DFT results

Within r2SCAN meta-GGA, In1 La1 Ni2 O6 (R3, No. 146) is found to have a net moment of 0.2 μB per atom.